{"formula": "NbVO5", "sg": "Cc, no. 9", "case": "neutral missing Nb atom (Va_Nb), 28 atoms/cell", "xc": "DFT (LDA)", "remark": "doubtful", "net μ_spin per cell [μB]": 5, "maximum local spin moment [μB]": 1.112}